IrTeSe2 (space group #1) by r2SCAN meta-GGA → elastic constant C11 76.7 GPa, elastic constant C12 23.4 GPa, elastic constant C13 33.0 GPa, elastic constant C22 154 GPa, elastic constant C23 32.9 GPa, elastic constant C33 119 GPa
U2PuO6 (space group #71) by r2SCAN+U → computed minimum vertical gap between the valence and conduction bands 0.36 eV, computed fundamental gap including spin–orbit effects 0.19 eV